1. α-cristobalite SiO2(101) with 4.9 single silanols per nm², band of the torsion of OH bonded to Zr (one mode per cell) at the reacting site before the step Zr-O-H* + Hf(NMe2)4 → Zr-O-Hf(NMe2)3* + HNMe2 (earlier: ZrCl4 binds at O-H and loses Cl as HCl, then H2O replaces the grafted group's Cl with OH, releasing HCl (three times)), 1.6 nm² cell: rev-vdW-DF2 (remark: such values missed their lab check in r2SCAN+rVV10; less sure, as it couples to atoms that were held) wave number (harmonic) 410 cm^-1
2. the aqueous cleavage of the Si-Si bond of Si(OH)F-Si on an edge of a ten-atom cage cut from silicon and capped with H, as on a (100) face (a cluster model of silicon) by acid hydrolysis with H3O⁺, 3 further explicit waters, etchant at 1 mol/L, a second alternative to the lowest path found, direct path with no adduct: PBE0-D3(BJ)/SMD//B3LYP-D4 (remark: this method missed its lab check; probably too high, as the hydronium must stay beside the bond) activation free energy at 25 °C (largest rise from the reactants or any earlier minimum) 127.3 kJ mol⁻¹
3. monoclinic HfO2 in P21/c, interstitial W, net spin 1 μB at charge -1 and 0 μB at charge -2: HISS (remark: the host also self-traps holes; such values missed their lab check) vertical emission energy for radiative hole capture at charge state -2 5.05 eV
4. a free-standing (001) film of 6 cation layers cut from antipolar orthorhombic (Pbca) ZrO2, indexed on a 10.1 × 5.3 × 5.1 Å cell, with 2 HF taken up on each face per 53 Å² cell: one-shot HSE06 on r²SCAN+rVV10 orbitals and geometries (remark: this method missed its lab check; sensitive to the arrangement of H; the k-mesh can miss a band edge) ionisation energy I from bulk E_v (mean of top and bottom faces) 8.08 eV
5. V_SiH_3 complex near the SiO₂/Si₀.₇₅Ge₀.₂₅(001) interface with the Si₀.₇₅Ge₀.₂₅ strained to Si, 3.5 Å into the Si0.75Ge0.25 from interface 1: DFT-HSE06 (remark: one site in one model; this method missed its lab check) isotropic 73Ge hyperfine parameter at the most spin-polarized atom in charge state 0 -148.5 MHz
6. luzonite Ga₀.₇₅Al₀.₂₅As in P4̄3m, F on the As site, an ordered alloy: DFT-HSE06 r_min(F–Al), charge state q = +2 1.73 Å, F off-site displacement, q = +2 0.62 Å, r_min(F–Al), charge state q = 0 1.78 Å, F off-site displacement, q = 0 1.21 Å, r_min(F–Al), charge state q = -2 1.69 Å, F off-site displacement, q = -2 1.19 Å
7. aluminum arsenide (AlAs) in F4̄3m, C on As's site at the As core of the 30° Shockley partial, Burgers vector 1/6⟨112⟩, line along ⟨110⟩, glide plane (111), core structure: glide set, with its core atoms paired along the line, one defect per 16.1 Å of line: HSE06 on r²SCAN geometries (remark: the same calculation in r2SCAN missed its lab check in Si; includes the potential of a charged line, which depends on the cell) binding energy to the dislocation (positive = attractive) at a Fermi level 0.68 eV above the VBM 0.63 eV, binding energy to the dislocation (positive = attractive) at a Fermi level 1.34 eV above the VBM 0.63 eV
8. Si-terminated C49-TiSi₂(021) with one Ti atom 1.3 Å below the surface replaced by Nb, axes a < c < b: RPBE on rescaled rev-vdW-DF2 geometries (remark: the same calculation in rev-vdW-DF2 missed its lab check on pure metals; the real surface would probably be partly covered by its own adatoms) substitutional energy of Nb at the Ti site (μ_Nb and μ_Ti from the pure solids) 0.16 eV, energy of the impurity at this site relative to the same kind of site 4.5 Å deep (negative means more stable here) -0.06 eV
9. alpha-alumina, Ni interstitial defect, charge +2, spin 1, about S6 symmetry, nucleus: Al with 6 O at 1.82 to 1.98 Å and 1 Ni at 2.24 Å, 2.24 Å from the atom with the most spin, mean of 2 alike: r²SCAN on HSE06 geometries e²qQ/h of ²⁷Al -2.26 MHz, Voronoi spin population of the atom -0.006 electrons
10. amorphous oxide of Ga and Zn in the atomic ratio 5:1, O atom (bonded to 3 Ga at 1.86 to 1.90 Å) (the 2nd highest in coupling of 3 such), defect-free, quenched sample 7: r²SCAN with semicore states (remark: such values missed their lab check; a learned potential made the glass) C_Q (e²qQ/h) of ¹⁷O 5.65 MHz
11. C diffusion along the Σ3 (111)[1-10] symmetric tilt grain boundary in bcc Ta: DFT-r2SCAN (remark: this method missed its lab check) activation energy for diffusion along [11̄0] (including any defect formation energy) 2.33 eV, activation energy for diffusion along [112̄] (including any defect formation energy) 2.33 eV, activation energy difference relative to bulk diffusion, along the easiest direction 0.75 eV, difference between grain-boundary and bulk activation energies plus segregation energy (lowest-barrier direction) -0.06 eV
12. anatase TiO2 in I41/amd, vacancy of O next to interstitial H, charge +1, C2v symmetry: PBEsol at r²SCAN's lattice (remark: the H fills the vacancy) average H–Ti bond length (3 bonds of the defect H, 72-site supercell, single k-point) 2.048 Å
13. rock salt zirconium nitride in Fm3̄m, Ni on the Zr site: DFT-PBEsol (remark: not checked against measurements) minimum principal component of the elastic dipole tensor (positive = expansive) -2.9 eV, second-largest principal component of the elastic dipole tensor (positive if the defect expands the lattice) -2.9 eV, highest principal component of the elastic dipole tensor, P_max (positive for expansion of the host) 1.9 eV
14. AlN(101̄0), outermost Al atoms each bonded to one NH₂, outermost N atoms each bonded to one H, reaction N-H* + SiCl4 → N-SiCl3* + HCl (first ligand exchange), 0.93 nm² cell: transition-state theory on RPBE//r²SCAN+rVV10 (remark: r2SCAN+rVV10 missed its lab check on barriers; the saddle may be that of another motion) log10 of the reaction rate per free site in s⁻¹ from the gas at 1 Torr and 100 °C -15.2, log10 of the reaction rate per free site in s⁻¹ from the gas at 1 Torr and 200 °C -12.1, log10 of the reaction rate per free site in s⁻¹ from the gas at 1 Torr and 300 °C -10.1, log10 of the reaction rate per free site in s⁻¹ from the gas at 1 Torr and 400 °C -8.6
15. gaseous TaCpCl4, name: tetrachloro(cyclopentadienyl)tantalum: binary-encounter-Bethe (BEB) theory on G0W0 levels//ωB97X-D3(BJ) (remark: not checked against measurements) Maxwell-averaged electron ionisation rate coefficient ⟨σv⟩ at T_e = 2 eV 7.7e-16 m³/s, Maxwell-averaged electron ionisation rate coefficient ⟨σv⟩ at T_e = 3 eV 6.6e-15 m³/s, Maxwell-averaged electron ionisation rate coefficient ⟨σv⟩ at T_e = 5 eV 4.3e-14 m³/s, Maxwell-averaged electron ionisation rate coefficient ⟨σv⟩ at T_e = 10 eV 2.2e-13 m³/s
16. Mg adatom on bare GaN(101̄0): DFT-PBEsol (remark: the same calculation in r2SCAN+rVV10 missed its lab check on barriers; the adatom is metastable, as it's lower once it enters or rearranges the surface) lowest-barrier direction's hop activation energy 0.234 eV, second-lowest directional hopping barrier for surface diffusion 1.113 eV